Calculated properties

A S–vacancy defect pair (S_N–Va_Al) in wurtzite AlN (charge +1, spin 3/2, about Cs symmetry, nucleus: Al with 4 N at 1.87 to 1.88 Å, 1.88 Å from the atom with the most spin, mean of 2 alike) was studied in PBEsol on HSE06 geometries (remark: the ground state is unsure), where its ²⁷Al quadrupolar coupling constant equals -2.88 MHz and its atomic spin population (Voronoi partitioning) equals 0.004 electrons.
Within r2SCAN on HSE06 geometries, a Rh dopant on an Al site in corundum (Al₂O₃) (charge +1, spin 1/2, about C1 symmetry, nucleus: Al with 6 O at 1.83 to 2.01 Å, 2.84 Å from the atom with the most spin) is found to have a ²⁷Al quadrupolar coupling constant of -2.41 MHz and an atomic spin population (Voronoi partitioning) of 0.002 electrons.